First-principles data

Compound  Space group  Functional  Result
Ti6CrBi2  P-62m  r²SCAN  3d orbital population per Ti atom (occupied states) 2.9; DOS-weighted average of E − EF over occupied Ti 3d states -1.48 eV; 3d orbital population per Cr atom (occupied states) 5.2; DOS-weighted average of E − EF over occupied Cr 3d states -2.10 eV; 6s orbital population per Bi atom (occupied states) 1.7; DOS-weighted average of E − EF over occupied Bi 6s states -11.99 eV
Sc₄CPSe₂  #10  r²SCAN  3d orbital population per Sc atom (occupied states) 1.8; DOS-weighted average of E − EF over occupied Sc 3d states -3.26 eV; 2p orbital population per C atom (occupied states) 3.5; DOS-weighted average of E − EF over occupied C 2p states -2.37 eV; 3p orbital population per P atom (occupied states) 4.1; DOS-weighted average of E − EF over occupied P 3p states -3.42 eV